First-principles data

## orthorhombic iron diselenide, neutral Cu interstitial (Cu(i)), 24-atom cell
optB86b-vdW results
remark: doubtful
net spin moment of the cell: 0.474 μB
largest spin moment on one atom: 0.066 μB

## lithium aluminum disulfide (R3m, #160), Pb substitutional on Al (Pb(Al)), 1 in 7
PBEsol results
net spin moment of the cell: 1 μB
largest spin moment on one atom: 0.242 μB